Simulation summary

cubic intermetallic TiCu2Zn in Fm-3m, #225 / r2SCAN meta-GGA / net spin moment 0.0 μ_B/atom
CrLiSi2O6 pyroxene in C2/c, #15 / r2SCAN meta-GGA / net spin moment 0.0 μ_B/atom
LiTaN2 in I41/amd / GGA-PBE / net spin moment 0.0 μ_B/atom
trigonal thallium manganese telluride TlMnTe2 in P-3m1, #164 / r2SCAN meta-GGA / net spin moment 1.0 μ_B/atom
hexagonal magnesium iron copper germanide MgFe2Cu6Ge4 in P6/mmm, #191 / r2SCAN meta-GGA (remark: the magnetic order is undecided) / net spin moment 0.5 μ_B/atom
Cu4NbS4Cl in Ima2 / r2SCAN+rVV10 / net spin moment 0.0 μ_B/atom
trigonal titanium aluminum carbide Ti4Al3C2 in P3m1, #156 / r2SCAN meta-GGA (remark: the magnetic order is undecided) / net spin moment 0.0 μ_B/atom
rhombohedral silver cobalt sulfide AgCoS2 in R3m, #160 / r2SCAN+rVV10 / net spin moment 0.0 μ_B/atom
tetragonal neodymium ruthenium gallium boride NdRu2Ga2B in P4/mmm, #123 / GGA-PBE (remark: 4f moments left out) / net spin moment 0.0 μ_B/atom
tetragonal intermetallic MnFeCu in P4/nmm, #129 / r2SCAN meta-GGA / net spin moment 2.2 μ_B/atom
tetragonal intermetallic TiTaCo4Al2 in P4/mmm, #123 / r2SCAN meta-GGA / net spin moment 0.4 μ_B/atom
trigonal Cs3As5O9 in P31m, #157 / r2SCAN+rVV10 / net spin moment 0.0 μ_B/atom